Calculated properties

excess Be atom dissolved in porous OSG (SiCOH) at two methyl groups per three Si, charge state +2, EF at midgap, averaged over the lowest-energy site of each cell
functional: PBEsol on r2SCAN geometries
remark: not checked against measurements; the glass is a bond-switching model
E_sol vs. bulk Be: 1.81 eV
solution energy relative to a free beryllium atom: -2.17 eV

reaction Mo((CH3)3CN)2Cl* + Al(CH3)3Cl* → Mo((CH3)3CN)2(CH3)Cl* + Al(CH3)2Cl* on Mo(110)
functional: optB88-vdW//rev-vdW-DF2
remark: this method puts whole depositions too far uphill; a pose with a barely broken bond is lower; a ligand is bound by another atom than usual
ΔE_rxn (species adsorbed separately): -0.79 eV

near-interface C_O in an a-HfO2/a-In3GaZn2O8 stack, 6.4 Å into the a-In3GaZn2O8 from interface 2
functional: HISS
remark: one site in one model; a metastable level in HSE06; the glass itself may hold the carrier; includes a wider rearrangement of the stack; the same calculation in HSE06 missed its lab check
+5/+4 trap level above the valence band edge of amorphous In3GaZn2O8: 0.69 eV

splitting of CH2CCHCCH* into CH2CCHC* and CH* on the scandium/silicon-terminated (010) face of ScSi (c the shortest axis, b the longest)
functional: rev-vdW-DF2
remark: not checked against measurements
ΔE_rxn (species adsorbed separately): 0.46 eV

C segregants at the asymmetric 52.2° Σ75 (3 -4 0)/(2 -11 10) grain boundary in fcc Ir, most stable arrangement found, 5.41 solute atoms per nm²
functional: PBEsol with spin–orbit coupling + Landauer transport
remark: the same calculation in r2SCAN missed its lab check on pure metals' clean boundaries; the solute changed the boundary's structure
solute-induced increase in specific grain boundary resistance: 0.117 fΩ m²
AR: 0.729 fΩ m²
mean electron reflection probability for incidence from the (3 -4 0) grain: 58.8 %
mean electron reflection probability for incidence from the (2 -11 10) grain: 58.2 %
Landauer conductance per unit cross-sectional area: 0.8028 ×10¹⁵ S/m²

aqueous cleavage of the Si-Si bond of SiH2(NH2)-SiH3 (a cluster model of silicon-rich nitride) by water, associative pathway in pure water, 3 extra explicit H2O
functional: ωB97M-V/C-PCM//B3LYP-D4
remark: this method missed its lab check
reactant-complex free energy at 25 °C, referenced to the free reactants: 20.3 kJ mol⁻¹
ΔG(separated reactants → TS1) for Si-O formation with 4 H transfers at 25 °C: 77.1 kJ mol⁻¹
ΔG(INT1, adduct) at 25 °C relative to separated reactants: -6.4 kJ mol⁻¹
G_rel of the second TS (Si–Si bond rupture, 25 °C, zero at the isolated reactants): 60.5 kJ mol⁻¹
Gibbs free energy of the second intermediate (bond cleaved, new group on the central atom) relative to the separated reactants at 25 °C: 52.7 kJ mol⁻¹
ΔG(separated reactants → product complex) at 25 °C: -108.7 kJ mol⁻¹

rhombohedral ZnInGaO4 (R3m), Au_{In}, ordered structure, neutral charge state, defect concentration 1×10²⁰ cm⁻³
functional: HSE06 (partly with r2SCAN force constants) + T-matrix and Boltzmann transport
remark: the same calculation in r2SCAN missed its lab check; the real, disordered material conducts heat much less well
defect contribution to the mean phonon scattering rate at 0.5 THz: 0.023 ns⁻¹
defect contribution to the mean phonon scattering rate at 1 THz: 0.36 ns⁻¹
defect contribution to the mean phonon scattering rate at 1.5 THz: 2.1 ns⁻¹
defect contribution to the mean phonon scattering rate at 2 THz: 4.7 ns⁻¹
defect contribution to the mean phonon scattering rate at 3 THz: 42 ns⁻¹
defect contribution to the mean phonon scattering rate at 4 THz: 58 ns⁻¹

vapor-phase ligand-exchange reaction of V(N(CH3)2)4 with SiH2Cl2 to V(N(CH3)2)3Cl + SiH2ClN(CH3)2
functional: r2SCAN-D4//ωB97X-D3(BJ)
remark: not checked against measurements
H(products) − H(reactants) at 298 K: -58.5 kJ mol⁻¹

fourth intermediate in the aqueous cleavage of the Si-P bond of SiF3-PH2 (a cluster model of phosphorus-doped silicon) by water, 3 further explicit waters, in pure water, associative path; at this point: adduct
functional: ωB97M-V/SMD//B3LYP-D4
Si–P(leaving group) Wiberg bond index: 0.40
IAO charge on the central Si atom: 1.89 e
leaving P atom charge (IAO): 0.23 e

bare cubic TaN(100), distorted, C atom (in C12H30N4W; bonded to N and 3 C; one of 2 alike) of reacted W(NtBu)2(NMe2)2 (split into C10H24N3W (on N and Ta) and C2H6N (on Ta)), coverage 0.65 per nm²
functional: r2SCAN+rVV10
remark: the thin slab distorts; the surface is metastable, as it has a lower form; other products may be lower
length of the C–N bond: 1.48 Å
lower end of the C–C bond-length range: 1.53 Å
C-C bond length (max): 1.54 Å
height along the surface normal, measured from the adsorbate-free slab's topmost heavy atom: 2.7 Å

hexagonal MoP (P-6m2), WC structure, sheared on the (0001) plane in the [1-100] direction, all other stresses zero
functional: r²SCAN
remark: this method missed its lab check
theoretical shear strength at the first true-stress peak: 21.7 GPa
normalized ideal shear strength τ_max/G: 0.124

gaseous Ir(MeCp)(cod), name: (1,5-cyclooctadiene)(methylcyclopentadienyl)iridium
functional: binary-encounter-Bethe (BEB) theory on G0W0 levels//ωB97X-D3(BJ)
remark: not checked against measurements
Maxwellian electron-impact ionization rate coefficient at Te = 2 eV: 2.7e-15 m³/s
Maxwellian electron-impact ionization rate coefficient at Te = 3 eV: 1.6e-14 m³/s
Maxwellian electron-impact ionization rate coefficient at Te = 5 eV: 8.2e-14 m³/s
Maxwellian electron-impact ionization rate coefficient at Te = 10 eV: 3.6e-13 m³/s

cubic AuAl2 (Fm-3m), calcium diffusing by the vacancy mechanism, Al-site species + V_Al pair, chemical-potential range cut off by elemental precipitation or spontaneous vacancies, stability against other compounds not imposed
functional: RPBE on r2SCAN geometries
remark: the same calculation in r2SCAN missed its lab check; may not be converged with the cell's size; diffusion in real samples may be far faster
Au-rich activation energy for diffusion via equilibrium vacancies: 1.29 eV
Al-rich activation energy for diffusion via equilibrium vacancies: 1.92 eV

α-quartz GeO2 (P3121), Ti_{Ge}, charge +1, spin 1/2, about C1 symmetry, nucleus: O with 1 Ge at 1.85 Å and 1 Ti at 1.99 Å, with the most spin
functional: DD-PBE0 on HSE06 geometries
remark: a lower, rearranged state exists
¹⁷O isotropic hyperfine coupling constant: -56.5 MHz
anisotropic ¹⁷O hyperfine coupling constant b (A∥ = a + 2b): -135 MHz
oxygen-17 quadrupole coupling constant (QCC): -14.5 MHz
Voronoi spin population of the atom: 0.924 electrons

zinc-blende SiGe, Ta_{Si}, an ordered alloy, charge 0, spin 1/2, about D2d symmetry, nucleus: Si with 4 Ge at 2.40 Å, 3.95 Å from the atom with the most spin, mean of 4 alike
functional: HSE
remark: the isotropic part lacks core polarization
²⁹Si A-tensor principal component of least magnitude: -0.78 MHz
²⁹Si hyperfine parameter A2 (principal values ordered by magnitude): -1.52 MHz
²⁹Si HF tensor principal value Aii (largest in magnitude): -1.54 MHz

initially bare α-MoO3(010), after adsorbing 3.1 HCl per nm², 1.29 nm² cell
functional: r2SCAN+rVV10
remark: a rebuilt layer, which a real surface needn't reach; from a provisional projection; the slab may be too thin
average Cl–Mo ICOHP of added Cl bonded to 1 Mo: -4.04 eV
mean ICOBI per Cl–Mo bond, added Cl with 1 Mo neighbors: 0.76

N vacancy near the interface of SiO2 on the polar faces of Al0.25Ga0.75N, 3.2 Å into Al0.25Ga0.75N from interface 2, N-face Al0.25Ga0.75N (000-1) / SiO2, mixed 2 Al, 2 Ga coordination
functional: HSE
remark: one site in one model
net magnetic moment (spin only) in charge state 0: 1 Bohr magnetons
shortest distance between neighbouring atoms across the vacancy, Al-Ga, charge state 0: 2.89 Å
highest Hirshfeld atomic spin density, on Ga, q = 0: 0.21 Bohr magnetons

B-Nb2O5 (C2/c), Cu on Nb's site
functional: HSE
remark: a further charge may be stable; this method missed its lab check
highest stable charge q: 3 e

amorphous-phase Ga2O3, O atom (bonded to 3 Ga; 2.77 Å from the defect) (the higher in coupling of 2 such) at interstitial H (charge -1; as H on metal; nearest metals Ga at 1.6 Å, Ga at 2.5 Å, Ga at 3.0 Å, Ga at 3.2 Å and Ga at 3.3 Å)
functional: r²SCAN
remark: such values missed their lab check; a learned potential made the glass; usually not the lowest form at this charge; includes a lasting rearrangement of the glass
NQCC C_Q for ¹⁷O: 6.48 MHz
ηQ: 0.42

(101)-oriented alpha-cristobalite SiO2 with 4.9 Q3 Si-OH surface sites per nm², band of the Si-O stretch of O bonded to Ga and Si (one mode per cell) at the reacting site after the step O-SiMe3* + GaMe3 → O-GaMe2* + SiMe4 (earlier: SiMe3(NMe2) binds at O-H and loses NMe2 as HNMe2), A_cell = 1.6 nm²
functional: GGA-PBEsol
remark: not checked against measurements; the product may have lower forms; rough, from few k-points
infrared intensity per cell, sum of the two in-plane polarizations: 150 km/mol

wurtzite Al0.75Sc0.25N with compensating vacancies on 2.08% of the cation sites and compensating vacancies on 2.08% of the N sites, stress-free, one quasi-random Al35Sc12N47 cell
functional: HSE06 on r2SCAN+rVV10 geometries
remark: this method missed its lab check
computed band gap (counting any defect levels): 2.28 eV

Cd-substituted wurtzite ZnO (8.33% cation-site substitution), (0001) monodomain film, in-plane biaxial strain +1%, a single quasi-random Zn44Cd4O48 configuration
functional: r2SCAN+rVV10
remark: not checked against measurements
piezoelectric stress coefficient e33: 1.52 C m⁻²
piezoelectric stress coefficient e31: -0.60 C m⁻²
piezoelectric stress coefficient e15: -0.49 C m⁻²
effective piezoelectric stress coefficient e31,f of a clamped film: -1.51 C m⁻²

Co(0001) (clean surface), ordered monolayer of the thiol C18H38S (R-SH → RS* + ½ H2, R = octadecyl)
functional: BEEF-vdW on rev-vdW-DF2 geometries
remark: not checked against measurements; a small difference, which magnifies errors
differential reaction energy per molecule from 3.81 to 4.76 molecules/nm² (negative = favorable): -1.5 eV
differential reaction energy per molecule from 4.76 to 5.44 molecules/nm² (negative = favorable): -3.7 eV

wurtzite AlN (P63mc), Zn on Al's site next to Zn on Al's site, charge -1, spin 1/2, about Cs symmetry
functional: DD-PBE0 on HSE06 geometries
total spin-up minus spin-down population of the Al atoms: 0.00 electrons
total spin-up minus spin-down population of the N atoms: 0.92 electrons
total spin-up minus spin-down population of the Zn atoms: 0.07 electrons

a-In–Ga–Zn–O with cation ratio In:Ga:Zn = 3:1:1, O atom (bonded to 2 In and 1 Zn; 2.79 Å from the defect) at an O vacancy holding two H (charge 0; as two H on metals; the missing O was bonded to 3 In and 1 Zn; nearest metals In at 2.1 Å, In at 2.1 Å, Zn at 2.3 Å, In at 2.5 Å and Zn at 2.9 Å)
functional: HSE06 on r2SCAN geometries
remark: such values missed their lab check; a learned potential made the glass
NQCC C_Q for ¹⁷O: 4.82 MHz

amorphous gallium zinc oxide with an atomic Ga:Zn ratio of 5:1, Ga atom (bonded to 4 O; 2.70 Å from the defect) at interstitial H (charge +1; as a hydroxyl; nearest metals Ga at 2.3 Å, Ga at 2.4 Å, Ga at 2.7 Å, Ga at 2.9 Å and Ga at 3.0 Å)
functional: r²SCAN
remark: such values missed their lab check; a learned potential made the glass; the sign means little, as η is near 1
C_Q(⁷¹Ga): 12.4 MHz
ηQ: 0.96

V_As–F pair near the Al2O3/In0.5Ga0.5As(001) heterointerface, cation-terminated substrate, 2.0 Å into the In0.5Ga0.5As from interface 1, its upper cation-terminated (001) face against Al2O3
functional: HSE
remark: one site in one model; its depth differs with its charge
net magnetic moment (spin only) in charge state +1: 1 Bohr magnetons
nearest-neighbor distance of the F atom, to Ga, charge state +1: 1.952 Å
IAO charge on the fluorine atom (q = +1): -0.52 e
highest Hirshfeld atomic spin density, on In, q = +1: 0.55 Bohr magnetons

heavily bismuth-doped ZnO (P63mc, 6.25% of the zinc replaced, 2.6×10²¹ dopant atoms/cm³), periodic arrangement of neutral dopant atoms, cell size and shape as in the undoped r2SCAN bulk
functional: r²SCAN
remark: not checked against measurements
average relative change in lattice parameter for an unconstrained cell: 1.433 %
relative change in lattice parameter c on relaxing the cell: 1.984 %
relative change in lattice parameter perpendicular to c at zero stress: 1.157 %
linear lattice strain per unit dopant concentration: 5.42 Å3
computed energy gap change attributable purely to doping-induced lattice strain: -0.074 eV

the gas-phase ligand exchange RhCl(CO)2 + In(CH3)3 → Rh(CH3)(CO)2 + In(CH3)2Cl
functional: ωB97X-D3(BJ)
reaction entropy ΔSr (298 K, 1 bar): -2.7 J/(mol K)
ΔZPVE from reactants to products: 1.0 kJ mol⁻¹

amorphous MgSiO3, reaction Mg-O + H2 → Mg-H + H-O of one molecule with one Mg-O bond, at one 2.02 Å bond picked for a low product, with the attacked Mg bonded to 5 O, and the leaving O to 1 Si and 2 Mg at angles of 91° and 137° to the bond, before the molecule comes
functional: r2SCAN+rVV10
remark: a learned potential made the glass
Bader charge on Mg at the site of attack: 1.72 e
net Bader charge on the departing O: -1.63 e

the reaction Ru(cyclo[CH2CHCHCHCHCH])(C6H6)* → Ru(C6H6)* + cyclo[CH2CHCHCHCHCH]* on Al/Ru-terminated RuAl(110)
functional: r2SCAN+rVV10//rev-vdW-DF2
remark: the same calculation in rev-vdW-DF2 missed its lab check; an adsorbate's ring lies on the surface, and has nearly left its metal; the slab's lower magnetic state isn't used
activation energy from the adsorbed reactant: 0.60 eV

near-interface hydrogen interstitial in a-SiO2/ML-MoS2, at a depth of 0.4 Å inside the single-layer MoS2 measured from interface 2, with 1 O bond(s) in the +1 charge state and 1 S bond(s) in the -1 charge state
functional: HISS
remark: one site in one model; not converged with the cell's size; the same calculation in HSE06 missed its lab check
Et − EV (0/-1, ML MoS2): 1.90 eV